First-principles data

| crystal | space group | system | theory | remark | result |
|---|---|---|---|---|---|
| Si | Fd3̄m | interstitial Zr at the full screw dislocation core, Burgers vector 1/2⟨110⟩, line along ⟨110⟩, core structure: glide set, reconstructed with a double period, one defect per 15.4 Å of line | HSE06 on r²SCAN geometries | not checked against measurements | charge transition level ε(0/-1) in the bulk, relative to the VBM 1.07 eV |
| adsorbed Mn monomer on the clean (0001) surface of beta-Si₃N₄ | - | unreacted with the surface | PBEsol | the same calculation in r2SCAN+rVV10 missed its lab check; the surface is metastable, as it has a lower form | binding energy relative to the free atom (positive = bound) 4.79 eV |
| initially bare cubic TaN(100), then modified (added Cl: 2.6 per nm²) | - | recoil ejection of Cl from the surface, kick along the outward normal to the Cl atom, which has 1 Cl-Ta bond to the surface and is outermost, 0.77 nm² cell at 0 K | RPBE on r²SCAN geometries | not checked against measurements | energy required to fully detach neutral Cl without re-optimisation of any atomic positions 4.18 eV |
| regular As–As bond with 2 extra F near the interface of As-terminated In₀.₅Ga₀.₅As(001) capped by Al₂O₃ | - | distance from interface 1 1.2 Å, within In₀.₅Ga₀.₅As, upper (001) face ending in As and adjoining Al₂O₃ | HISS | one site in one model; a metastable level in HSE06; the passivant doesn't stay bonded at the defect; includes a wider rearrangement of the stack; the same calculation in HSE06 missed its lab check | thermodynamic charge-state transition energy (+2/+1) from the valence band top of In₀.₅Ga₀.₅As 0.68 eV |
| Al2 La1 | Fd3̄m | additional atom of lanthanum, Al-site kick-out, with the displaced Al kept in the cell | r²SCAN + defect scattering theory | not checked against measurements; less reliable, as a host atom has left its site | residual resistivity increase per at.% of defects, dilute limit 82.3 μΩ cm per at.% |
| monoclinic ZrO₂ | P2₁/c | C_O–Si_Zr complex, charge state +3, 3-fold coordinated O site, C1 symmetry | PBEsol at r²SCAN's lattice | - | average distance between the defect C atom and 2 neighboring O atoms 1.349 Å; average distance between the defect Si atom and 2 neighboring O atoms 1.745 Å |
| adsorbed Mg monomer on TiN(111) with a full NH overlayer that continues the N sublattice | - | unreacted with the surface | RPBE | the same calculation in r2SCAN+rVV10 missed its lab check; an idealized termination | binding energy relative to the free atom (positive = bound) 0.88 eV |
| monoclinic HfO₂ | - | Y_Hf–Liᵢ complex, charge -1, spin 1/2, about C1 symmetry, nucleus: Hf with 7 O at 2.04 to 2.26 Å, 3.64 Å from the atom with the most spin | PBEsol on HSE06 geometries | this charge is never the stable one | ∫(ρ↑ − ρ↓) dV over the atom's Voronoi cell 0.011 electrons |
| cubic Y₂O₃ | - | Hᵢ–Hᵢ complex, charge state +1, total spin 1/2, approximate point group C1 | PBEsol on HSE06 geometries | this charge is never the stable one | sum of H atomic spin populations 0.50 electrons; sum of O atomic spin populations 0.48 electrons; sum of Y atomic spin populations 0.02 electrons |
| bare RuAl(110) | - | ordered monolayer of the phosphonic acid C7H9O3P (R-PO(OH)2 → RPO3H* + ½ H2, R = benzyl) | BEEF-vdW on rev-vdW-DF2 geometries | this kind of calculation missed its lab check; r2SCAN+rVV10's magnetism here may be an artefact | packing density with the lower energy per molecule (3.19 vs. 3.99) 3.99 molecules/nm² |
| gas-phase reaction Zr(NH₂)₃Cl + NH₃ → Zr(NH₂)₄ + HCl | - | - | collision-limit rate theory on PW6B95-D3(BJ)//ωB97X-D3(BJ) | the same calculation in ωB97M-V missed its lab check on rates; no saddle was found, and the real rate may be far lower | log10 k∞ at 100 °C (upper limit, k∞ in cm³ molecule⁻¹ s⁻¹) -25.4; log10 k∞ at 200 °C (upper limit, k∞ in cm³ molecule⁻¹ s⁻¹) -21.9; log10 k∞ at 300 °C (upper limit, k∞ in cm³ molecule⁻¹ s⁻¹) -19.6; log10 k∞ at 400 °C (upper limit, k∞ in cm³ molecule⁻¹ s⁻¹) -17.9 |
| amorphous SiO₂ with a surface OH density of 4.1 nm⁻² | - | gain peak (mostly the antisymmetric Si-O stretch of O bonded to two Si) in the infrared difference spectrum (after less before, reacting groups only, field normal to the surface, 20 cm-1 line width) of the step O-H* + SiMe3(OMe) → O-SiMe2(OMe)* + CH4, simulation cell of 1.5 nm² | r²SCAN+rVV10 | such values missed their lab check in r2SCAN+rVV10; one small patch, and a learned potential made the glass; the product may have lower forms | band position (harmonic approximation) 1122 1/cm |